CH<sub>2</sub>CCCHCHCHC on Rh(211)
functional: r2SCAN+rVV10//rev-vdW-DF2
remark: the same calculation in rev-vdW-DF2 missed its lab check; the slab's lower magnetic state isn't used
E<sub>f</sub> (vs. CH<sub>4</sub>(g), H<sub>2</sub>(g)): 6.49 eV

3-atom Rh cluster on TiN(111), with a full layer of O in the places of the next N, and H on one O in three, unreacted with the surface
functional: DFT-PBEsol
remark: the same calculation in r2SCAN+rVV10 missed its lab check; rests on an intact structure that is metastable against reacting with the surface; its magnetic state differs between methods; an idealized termination
energy of the heaped or upright form less the flat-lying form: -0.12 eV

Hf1 Rh1 Sn1 (#189), r2SCAN structure
functional: r2SCAN + Boltzmann transport with a constant mean free path
remark: this method missed its lab check; so anisotropic that a polycrystal's value can lie far from the mean; numerically unsure, as it hardly conducts in one direction
ordinary R<sub>H</sub> at 295 K (H ∥ a, low-field limit, negative if electron-like): 4.89 ×10⁻¹⁰ m³/C
initial slope dρ_H/dB of the ordinary Hall resistivity at 295 K for B ∥ c (negative if electron-like): -150 ×10⁻¹⁰ m³/C
low-field ordinary Hall constant at 295 K, averaged over field directions (positive if hole-like): -46.7 ×10⁻¹⁰ m³/C

F-covered amorphous HfO<sub>2</sub> (6.7 F atoms/nm²), reaction Hf* + 4 F* + 3 CH3OH(g) → Hf vacancy + HfF(OCH3)3(g) + 3 HF(g) at a top Hf atom (originally bonded to 5 F and 1 O), 1.19 nm² cell
functional: rev-vdW-DF2//r2SCAN+rVV10
remark: r2SCAN+rVV10 missed its lab check on which materials etch; one patch of a glass that a learned potential made; the surface is metastable, as it has a lower form
overall reaction energy per removed atom: 4.64 eV

silicon nitride wet-etch step in which aqueous F⁻ with NH<sub>4</sub>⁺ breaks the Si-N bond of the model cluster SiF<sub>3</sub>-N(SiH<sub>3</sub>)<sub>2</sub>, 3 further explicit waters, etchant at 1 mol/L, its parts already together, associative path
functional: PBE0-D3(BJ)/SMD//B3LYP-D4
remark: this method missed its lab check; the change with temperature is unreliable; ωB97M-V's Si-N barriers are far below those from measured etch rates
per-bond log10 TST rate (rate in s⁻¹) for 1 M preassociated etchant at T = 80 °C: 6.1

a shorted capacitor of wurtzite Al0.67Sc0.33N (0001) between Ti-ended TiN(111) electrodes, 8 cation planes thick, ordered alloy with zigzag chains of the rarer cation, rock-salt TiN strained to fit the film, abrupt single-domain model, with 1/3 N removed for each outermost cation at its top interface
functional: TASK on r2SCAN+rVV10 geometries
remark: not checked against measurements; the electrode is strained by up to 5.6%
difference in average electron barrier height of the two interfaces (polarization up minus down): -0.55 eV

the reaction TaNF2* → TaF2* + N* on N-terminated ε-TaN(10-11)
functional: harmonic transition-state theory on rev-vdW-DF2
remark: this method missed its lab check on barriers; the saddle has no imaginary mode on a rigid slab
log10 k<sub>fwd</sub> (s⁻¹) at 200 °C: -2.2
log10 k<sub>fwd</sub> (s⁻¹) at 300 °C: 0.5
log10 k<sub>fwd</sub> (s⁻¹) at 400 °C: 2.4
log10 k<sub>b</sub> (s⁻¹ per site, unit coverages) at 300 °C: 8.9

molecular H<sub>2</sub> interstitial defect in low-density a-InGaZnO<sub>4</sub> (4.75 g/cc), mean over sites beside voids
functional: HISS + transition-state theory with r2SCAN prefactors
remark: a learned potential made the glass; not checked against measurements
log10 hop frequency per second over the lowest barrier taking H<sub>2</sub> to one H bonded to a metal plus a hydroxyl, charge 0, 100 °C: 6.1
log10 hop frequency per second over the lowest barrier taking H<sub>2</sub> to one H bonded to a metal plus a hydroxyl, charge 0, 250 °C: 7.6
log10 hop frequency per second over the lowest barrier taking H<sub>2</sub> to one H bonded to a metal plus a hydroxyl, charge 0, 400 °C: 8.4

a-InZnO (In:Zn = 1:3), O atom (bonded to 4 Zn; 2.89 Å from the defect) at an O vacancy holding one H (charge +1; as H on metal; the missing O was bonded to 1 In and 3 Zn; nearest metals In at 1.9 Å, Zn at 2.0 Å, Zn at 2.0 Å, Zn at 2.3 Å and Zn at 3.4 Å)
functional: DFT-r2SCAN
remark: such values missed their lab check; a learned potential made the glass; includes a lasting rearrangement of the glass
¹⁷O C_Q: 2.45 MHz
asymmetry parameter of the nuclear quadrupole interaction: 0.56

pyridine adsorbed on Si(100)-(2×1), with one Cl on each dimer atom, coverage 0.85 per nm², intact
functional: RPA@PBEsol//r2SCAN+rVV10
remark: not checked against measurements
E<sub>ads</sub> (negative for stable adsorption): -0.25 eV

interstitial F in a non-crystalline In-Ga-Zn mixed oxide (In:Ga:Zn = 2:1:3 by moles of metal), at a site where it rests at charge -1 as a fluoride ion, with F bonded to Zn at 2.00 Å, Zn at 2.23 Å, Fermi level at the conduction band minimum, against ½F2
functional: HISS
remark: a learned potential made the glass; not checked against measurements; one site in one model
E<sub>form</sub>, charge state -1: -3.58 eV

β-Si<sub>3</sub>N<sub>4</sub>, As<sub>N</sub>, on the N site with 3 Si neighbours at a mean 1.73 Å, net spin 1 μB at charge +1 and 0 μB at charge 0, in a metastable form at charge 0
functional: DFT-HSE06
remark: one charge is never the lowest (negative U); such values missed their lab check
Franck–Condon shift d<sub>FC</sub> in charge state +1, from the geometry of charge state 0: 0.75 eV
Huang–Rhys factor S for relaxation in charge state +1 from the geometry of charge state 0: 10
effective vibrational energy ħΩ of the charge +1 state along the +1/0 configuration coordinate: 64 meV
Franck–Condon shift d<sub>FC</sub> in charge state 0, from the geometry of charge state +1: 0.80 eV
Huang–Rhys factor S for relaxation in charge state 0 from the geometry of charge state +1: 11
effective vibrational energy ħΩ of the charge 0 state along the +1/0 configuration coordinate: 67 meV